{"formula": "CuRhCo12Pd2", "sg": "Imm2", "xc": "BEEF-vdW", "magnetic moment [μB/atom]": 1.37}